Computed values

According to SevenNet-l3i5 (machine-learned potential), Ta2GaC MAX phase (under biaxial strain of -2.4% in the (0001) plane) has a lowest ω_opt(Γ) (< 0 if imaginary) of 44.86 1/cm.
According to SevenNet-l3i5 (machine-learned potential), TiPt2Ga [P63/mmc] has a lowest ω_opt(Γ) (< 0 if imaginary) of 32.93 1/cm.
According to r²SCAN+D4, hexagonal CaCdOS [P63mc, No. 186] has a lowest ω_opt(Γ) (< 0 if imaginary) of 48.76 1/cm, an ε_∞ (isotropic average) of 4.595, a long-wavelength index of refraction (isotropic average) of 2.144 and an extraordinary minus ordinary refractive index of -0.045.
According to vdW-DF3-opt2, 1T-platinum(IV) sulfide ([1-100], [0001] shear strain component = +1.12%) (remark: doubtful: it relaxed to a cell whose proportions differ from the given one's by over 8%) has a lowest ω_opt(Γ) (< 0 if imaginary) of 289.1 1/cm.